{"formula": "clean Mo(110) surface", "case": "reaction Ru(C6H6)(chd) → C12H13Ru* + H* (by C-H scission; Ru(C6H6)(chd) = (benzene)(1,3-cyclohexadiene)ruthenium), in-plane cell area 1.12 nm²", "xc": "RPBE//r2SCAN+rVV10", "remark": "r2SCAN+rVV10 missed its lab check on barriers; crowded by its periodic images; the adsorbed molecule has a nearly broken bond", "activation energy E_a referenced to the adsorbed state [eV]": 1.52}
{"formula": "amorphous In-Zn oxide (In:Zn = 5:1)", "case": "Zn atom (bonded to 4 O; 3.40 Å from the defect) at an O vacancy (charge +2; the missing O was bonded to 4 In and 1 Zn; nearest metals Zn at 2.2 Å, In at 2.5 Å, In at 2.6 Å, In at 2.7 Å and In at 2.8 Å)", "xc": "LAK on r2SCAN geometries", "remark": "such values missed their lab check; a learned potential made the glass", "⁶⁷Zn NQCC (C_Q) [MHz]": -23.5}
{"formula": "N_Si in IrSi(011) (Si termination, depth 2.7 Å)", "case": "off-site relaxation of N, indices for a cell with b < a < c", "xc": "RPBE on rescaled rev-vdW-DF2 geometries", "remark": "the same calculation in rev-vdW-DF2 missed its lab check on pure metals", "formation energy of substitutional N at the Si site relative to NH₃(g) − 3/2 H₂(g) and Si(s) [eV]": 4.83, "solute segregation energy (zero at the corresponding site 4.5 Å deep, negative where this site is more stable) [eV]": -0.66}
{"formula": "H/Si(001)-(2×1) with unrebonded SB-type steps", "case": "reaction Si2H6(g) + H* → SiH3* + SiH4(g) (exchange with a surface group; the molecule's Si atom gives one of its own H atoms to the leaving group, and takes the surface's) at a surface Si atom at a step's edge, in-plane supercell area 4.73 nm²", "xc": "r2SCAN+rVV10", "lower bound on the imaginary mode frequency at the first-order saddle point [cm-1]": 54}